HfO2 (Pca21), Ta on Hf's site next to interstitial H, charge -2, C1 symmetry by RPBE at r2SCAN's lattice -> hydrogen–tantalum bond distance in the defect center 1.782 Å